Q: What does DFT-PBEsol give for orthorhombic ScTiAu2 (space group Pmm2) (SL with (m, n) = (1, 1))?
A: The Hill-averaged Poisson ratio is 0.382, the longitudinal wave speed cL in a polycrystal is 3.864 km s⁻¹, the shear sound speed (polycrystalline) is 1.689 km s⁻¹ and the elastic-constant Debye temperature TD is 218.5 K.

Task: estimate the DFT-PBEsol result for orthorhombic NbVC2 (space group Pmmn) (SL with (m, n) = (2, 2)).
Answer: density of electronic states g(E) within roughly 0.4 eV on either side of the Fermi level 0.477 states/eV per atom, G_Hill 212.3 GPa, Young's modulus E in the Hill approximation 520.7 GPa, Hill-averaged Poisson ratio 0.226, longitudinal wave speed cL in a polycrystal 9.253 km s⁻¹ and shear sound speed (polycrystalline) 5.504 km s⁻¹

Task: estimate the rMS-RPBEl result for monoclinic Sc2Fe2CoAl (space group C2/m) (remark: doubtful: it includes the strain energy of another functional's geometry).
Answer: heat of formation -0.3 eV per atom

Q: What does DFT (LDA) give for CaFeRuNi3 (space group P6/mmm) (1 + 1 superlattice) (remark: doubtful: it includes the strain energy of another functional's geometry)?
A: The heat of formation is 0.1 eV per atom.